Calculated properties

| Formula | System | Theory | Remark | Surface segregation energy from a substitutional site in bulk Ir, solute at its most stable site on either fracture surface (negative if bound) [eV] |
|---|---|---|---|---|
| P segregated at the Σ3 (111)[1-10] symmetric tilt grain boundary in fcc Ir | solute coverage of one atom per 0.77 nm² | r2SCAN | not checked against measurements | -3.57 |